At the DFT-PBEsol level, tetragonal CaZrIr₂ [No. 123] (-3% isotropic strain within the (001) plane) (remark: doubtful) shows a mean carrier speed at the Fermi energy of 7.049 10⁵ m/s.
According to HSEsol, ScLaAgCu [F-43m] (remark: doubtful) has a mean carrier speed at the Fermi energy of 4.607 10⁵ m/s.